Computed values

## Cs2Mn3Se4 (Ibam), neutral Mn self-interstitial, supercell size: 36 atoms
r²SCAN+rVV10 results
remark: not the ground state
calculated largest gap near E_F: 0.804 eV
calculated highest occupied to lowest unoccupied eigenvalue gap: 0.073 eV

## SrMgZnGa2 (I-4m2), (100) surface, 4.4 Å film
r²SCAN+D3(BJ)-ATM results
calculated E_gap: 0.00 eV

## Sb6S4Te5 (C2/m), sheet, 2 layers
LDA results
calculated E_g^dir: 0.501 eV

## Ga5AlN5P (Cm), neutral antisite P on the N sublattice (site 5 of 5), pure-element reservoirs, 36-atom supercell
LDA results
remark: doubtful: it includes the strain energy of another functional's geometry
defect formation energy: 2.43 eV

## ordered Ge0.25Si0.75 (P3m1), Si-site B (site 3 of 6), site fraction 1/24
MS0 results
remark: doubtful: it includes the strain energy of another functional's geometry
substitution energy: 1.12 eV

## Cu2GeSeTe2 (Imm2), (1 0 0) surface, thickness t = 8.5 Å
TM results
vacuum work function: 4.96 eV

## RhCu (I41/amd), (1 0 1) surface, thickness t = 9.9 Å
HSE06 results
remark: doubtful: it includes the strain energy of another functional's geometry
surface formation energy: 1.95 J/m^2

## La2NiRuO6 (P21/c), (0 1 0) surface, thickness t = 11.3 Å
r²SCAN+rVV10 results
magnetic moment: 0.40 Bohr magnetons per atom

## PdZn5 (P-62m)
r2SCAN results
cell volume per atom: 13.9 Å³/atom

## MnPt7Ge2 (I4/mmm), (100) surface, 5.9 Å film
HSE06 results
DOS near E_F (about ±0.2 eV): 0.407 states/eV per atom
spin polarization near the Fermi level: 1.97 %
largest on-site spin moment: 4.516 μ_B

## Mg2Pd3Bi (C2/m)
GAM results
DOS near E_F (about ±0.4 eV): 0.357 states/eV per atom

## Ta6NbN7 (Amm2), neutral N interstitial, 28-atom cell
vdW-DF3-opt2 results
DOS near E_F (about ±0.4 eV): 0.167 states/eV per atom

## ordered Ge0.0625Si0.9375 (Amm2), neutral Si self-interstitial, supercell size: 32 atoms
r2SCAN results
calculated largest gap near E_F: 0.564 eV
calculated highest occupied to lowest unoccupied eigenvalue gap: 0.000 eV

## Zr6ZnSb2 (P-62m), (10-10) surface, thickness t = 13.2 Å
LDA results
DOS near E_F (about ±0.2 eV): 1.007 states/eV per atom

## Mg2NiO3 (P-3m1), neutral Mg monovacancy, pure-element reservoirs, 54-atom supercell
HSE06 results
remark: doubtful: it includes the strain energy of another functional's geometry
defect formation energy: 7.88 eV

## AuI (C2/m), sheet, 2 layers
rVV10 results
E_vac − E_CBM: 3.48 eV

## GeGa2O4 (Ama2), Ga-site Sn, site fraction 1/12
PBEsol results
substitution energy: 2.27 eV

## CsKO (C2/m), (0 0 1) surface, thickness t = 20.3 Å
LDA results
E_vac − E_VBM: 2.03 eV

## Ru5Rh3Co4 (P3m1), Co-site Cu (next to 6 Co, 3 Rh and 3 Ru), 25% Cu doping
LDA results
DOS near E_F (about ±0.4 eV): 1.037 states/eV per atom
spin polarization near the Fermi level: -8.76 %
total magnetic moment per cell: 4.466 μ_B
largest on-site spin moment: 1.710 μ_B

## ilmenite-type CaSnO3
vdW-DF-C09 results
enthalpy of formation: -2.49 eV/atom

## MgCuO2 (Cmme), neutral Mg vacancy, 32-atom cell
PBEsol+DMFT results
largest persistent d-electron local moment in the paramagnet: 0.470 μ_B
largest instantaneous d-electron local moment: 0.920 μ_B

## InGa2BP4 (R3m), Ga-site Sn (site 2 of 2), site fraction 1/8
HSE06 results
remark: doubtful
calculated largest gap near E_F: 0.941 eV

## Li2CdSiS4 (I-4)
HISS results
electron band mass: 0.37 m₀

## NaReF6 (Fm-3m), (0 0 1) surface, thickness t = 4.2 Å
HSE06 results
remark: doubtful
calculated E_gap: 1.94 eV